First-principles data

gas-phase ligand exchange between MoF6 and Si2H6 to form MoHF5 and SiH3SiH2F; transition-state theory with Eckart tunneling on r2SCAN-D4//ωB97X-D3(BJ) (remark: not checked against measurements); log10 of the rate constant in cm³ molecule⁻¹ s⁻¹ (100 °C, high-pressure limit): -26.6; log10 of the rate constant in cm³ molecule⁻¹ s⁻¹ (200 °C, high-pressure limit): -24.0; log10 of the rate constant in cm³ molecule⁻¹ s⁻¹ (300 °C, high-pressure limit): -22.2; log10 of the rate constant in cm³ molecule⁻¹ s⁻¹ (400 °C, high-pressure limit): -20.9
gas-phase ligand exchange between Ni(CH2CHCH2)2 and Zn(C2H5)2 to form Ni(CH2CHCH2)(C2H5) and Zn(CH2CHCH2)(C2H5); transition-state theory with Eckart tunneling on r2SCAN-D4//ωB97X-D3(BJ) (remark: not checked against measurements); log10 of the rate constant in cm³ molecule⁻¹ s⁻¹ (100 °C, high-pressure limit): -21.6; log10 of the rate constant in cm³ molecule⁻¹ s⁻¹ (200 °C, high-pressure limit): -18.8; log10 of the rate constant in cm³ molecule⁻¹ s⁻¹ (300 °C, high-pressure limit): -16.9; log10 of the rate constant in cm³ molecule⁻¹ s⁻¹ (400 °C, high-pressure limit): -15.8